First-principles data

crystal	space group	case	functional	remark	result
TaNbPd	P4/nmm	neutral Ta monovacancy, 24 atoms per supercell	r2SCAN	-	density of states within about 0.4 eV of the Fermi level 0.760 states/eV per atom
Au5Sn	R32	-	PBEsol+SOC	-	density of states within about 0.4 eV of the Fermi level 0.291 states/eV per atom
Zr2AlSi2	C2/c	(0 1 0)-oriented surface, thickness t = 5.2 Å	r²SCAN+SOC	doubtful: the k-mesh, or the interpolation on it, may be too coarse	work function 3.9 eV
CaO4Cl2	-	neutral Cl monovacancy in a sheet, 28 atoms per supercell	HISS	doubtful	electron affinity 1.9 eV
NaSr2LaS4	P2/m	neutral Sr vacancy (site 2 of 2), 32-atom cell, from the pure elements	PBEsol	-	formation energy 7.4 eV
vacancy-ordered double perovskite Rb2PdBr6	Fm-3m	(110) surface, 7.3 Å film	HSE06	-	surface energy 0.1 J/m²
Ru2Al3	I4/mmm	Cr-on-Al substitution (next to 6 Al and 8 Ru), on 1 of 15 sublattice sites	PBEsol	-	density of states within about 0.4 eV of the Fermi level 0.432 states/eV per atom; spin polarisation near the Fermi level 21.99 %; net spin moment of the cell 1.752 μB; largest spin moment on one atom 1.777 μB
TiNi2Ga	P4/mmm	(110) surface, 4.3 Å film	r2SCAN	-	density of states within about 0.2 eV of the Fermi level 0.663 states/eV per atom
VSn2	P6422	(0001) surface, 4.9 Å film	r2SCAN	-	net magnetic moment 1.2 μB per atom
Ca2Cu4GaSi3	P-4m2	neutral Si monovacancy (4-fold site), 30-atom host supercell, chemical potentials taken from the elemental phases	PET-OMAD-S (machine-learned potential)	-	formation energy 1.7 eV
AlB2PAs2	Imm2	-	SCAN+rVV10	-	volume 16 Å³ per atom
SrMg4	I4/m	-	vdW-DF-cx	doubtful: it includes the strain energy of another functional's geometry	formation energy 0.0 eV per atom
ordered InP0.4As0.2Sb0.4	Cm	Si-on-P substitution, on 1 of 6 sublattice sites	HSE06	-	computed gap between filled and empty levels 0.000 eV
ordered YTa0.5Nb0.5Si	P-4m2	neutral interstitial H atom, 24 atoms per supercell	HSE06	-	density of states within about 0.4 eV of the Fermi level 0.548 states/eV per atom
Mo3GaSe3	P63/m	Pb-on-Ga substitution, on 1 of 4 sublattice sites	r2SCAN	-	computed gap between filled and empty levels 0.000 eV
TlHfS2F	P21/m	-	HSE12	-	computed smallest direct gap 2.511 eV
RuCuZn2	-	slab cut parallel to the (110) plane, approximately 8 Å thick	r2SCAN	-	density of states within about 0.2 eV of the Fermi level 0.479 states/eV per atom
TaMoAs4	Cm	Zr-on-Ta substitution, on 1 of 6 sublattice sites	r2SCAN	-	lattice constant a 9.255 Å; lattice constant b 3.394 Å; lattice constant c 7.764 Å; mean distance from the doped site to its 11 nearest neighbours 2.890 Å; change in volume per atom 0.889 %
SrIrRh2Ga4	R-3m	neutral Ir monovacancy, 32-atom host supercell, chemical potentials taken from the elemental phases	PBEsol	-	formation energy 0.6 eV
kingstonite (Rh3S4)	C2/m	neutral Rh-on-S antisite (site 2 of 4), 42-atom cell	HSE06	-	density of states within about 0.4 eV of the Fermi level 0.194 states/eV per atom
tetragonal YNbO4	I41/a	(001) surface, 8.2 Å film	PBEsol	-	ionization potential 7.3 eV
orthorhombic BaSi2	-	Au-on-Si substitution (site 1 of 3), on 1 of 32 sublattice sites	HSE06	-	lattice constant a 8.946 Å; lattice constant b 6.757 Å; lattice constant c 11.59 Å; change in volume per atom 0.194 %
PdHg	P213	(0 0 1)-oriented surface, thickness t = 13.0 Å	SevenNet-l3i5 (machine-learned potential)	-	surface energy 0.5 J/m²
Hf3GeO8	I-42m	Si-on-Ge substitution, on 1 of 4 sublattice sites	PET-OMat-S+D3(BJ) (machine-learned potential)	-	substitution energy -3.0 eV
ordered W0.5Mo0.5	Amm2	-	HSE12	-	density of states within about 0.4 eV of the Fermi level 0.361 states/eV per atom
ScCrW4	Cm	-	r2SCAN	-	density 14.57 g/cm³; mean distance to the nearest neighbour 2.658 Å; lattice constant a 10.10 Å; lattice constant b 3.129 Å; lattice constant c 6.337 Å; β of the conventional cell 108.7 °
AcFBrI	-	isolated sheet	HSE06	doubtful	electron affinity 2.7 eV
Ba4SnGeO8	Pm	-	GAM	-	mean electron effective mass 0.45 electron masses
PtAg5	P4/mmm	neutral Ag vacancy (site 2 of 3), 24-atom cell, Pt-rich	r2SCAN	-	formation energy 0.8 eV
Ba2AuP	I4/mmm	-	PBEsol	-	shear modulus (Hill average) 25.14 GPa; Young's modulus (Hill average) 63.33 GPa; elastic constant C11 76.18 GPa; elastic constant C12 31.58 GPa; elastic constant C13 23.84 GPa; elastic constant C33 84.07 GPa
ordered In0.25Ga0.25Al0.5P	P-4m2	-	HSE06	-	computed widest gap near the Fermi level 2.224 eV; computed gap between filled and empty levels 2.224 eV
LiBa2AgP2	P-6m2	(11-20) surface, 4.4 Å film	HSE06	-	mean distance to the nearest neighbour 2.636 Å; distance between the film's outermost nuclei 2.598 Å; shortest distance between two atoms 2.350 Å